| formula | symmetry | functional | remark | alloy formation enthalpy from the R-3m parent compounds SrIn2P2 and BaIn2P2 [meV/atom] |
|---|---|---|---|---|
| BaSrIn4P4 | P2/m | r2SCAN0 | doubtful: it includes the strain energy of another functional's geometry | 4.766 |